H_i near the Si<sub>3</sub>N<sub>4</sub>/GaN interface, both polar faces of GaN, 5.4 Å into the GaN from interface 2, the N face, (000-1), of GaN against Si3N4, bonded to 1 Ga + 1 N at charge +1, bonded to 3 Ga at charge -1 by TASK (remark: one site in one model; a metastable level in HSE06; the H stays a proton, with its electrons on the stack's own atoms; the same calculation in HSE06 missed its lab check) -> E<sub>t</sub> − E<sub>v</sub> (0/-1), GaN 1.38 eV
Ga dangling bond (backed by three N) with added Cl near the interface of SiO2 on the polar faces of GaN, 0.7 Å inside GaN from interface 1, SiO<sub>2</sub>/GaN on the (0001) Ga face by r2SCAN (remark: one site in one model; one charge is only metastable; a lower structure may be missing; the passivant also bonds to other atoms; the passivant doesn't stay bonded at the defect; the defect moves or rebonds away from this site; the same calculation in HSE06 missed its lab check) -> E<sub>t</sub> − E<sub>v</sub> (+2/+1), GaN -0.49 eV, E<sub>t</sub> − E<sub>v</sub> (+2/0), GaN -0.40 eV